SevenNet-l3i5 (machine-learned potential) predicts that Ba4Sr2AlGaO2 (I4/mmm) (remark: doubtful: the cell and its end members may not have kept one structure) has a Ba2SrAlO–Ba2SrGaO mixing energy (P4/mmm endmembers as reference) of -1.525 meV atom⁻¹.